First-principles data

We ran SOGGA on BaSrAu3 (Amm2) and found that its atomic volume is 27.5 A^3/atom.
When MnFe₄Pd₂Ni (P4/mmm, #123) (under uniaxial strain of +1.2% in the [100] direction) is calculated with TPSS, the electronic density of states near the Fermi level (within about 0.2 eV) is 0.710 states/eV per atom, the spin polarisation in the vicinity of the Fermi level is -49.25 % and the max. atomic spin moment ms is 3.257 μ_B.
We ran DFT-LDA on Mn₄SiC₂As (P6̄m2, #187) (remark: not the ground state; doubtful) and found that its atomic volume is 10.1 A^3/atom.
When TiAu2 (I4/mmm) (+1.2% shear strain between [100] and [001]) is calculated with GGA-PBEsol, the average nearest-neighbor distance ⟨dNN⟩ is 2.775 angstrom, the minimum distance from Au to its nearest neighbors is 2.775 angstrom and the longest Au–neighbour distance in the first coordination sphere is 2.833 angstrom.